Simulation summary

Crystal	System	Method	Film's refractive index n at 276 nm	Film's extinction coefficient k at 276 nm
1T-RhTe2	gap: HSE06, wavelength: 276, period: 111, width: 33, height: 167	r2SCAN+D4, with independent particles	1.87	2.16